Computed values

| Crystal | Space group | Case | Functional | Remark | ε(+1/0) − E_VBM,bulk at the core [eV] | Bulk defect level (+1/-1) above Ev [eV] |
|---|---|---|---|---|---|---|
| silicon (Si) | Fd-3m | K interstitial at the interstitial-type Frank partial dislocation, Burgers vector 1/3⟨111⟩, line along ⟨110⟩, fault plane (111), core structure: 5/7 ring, with every atom fourfold, one defect per 15.4 Å of line | r2SCAN | not checked against measurements | 0.20 | 0.56 |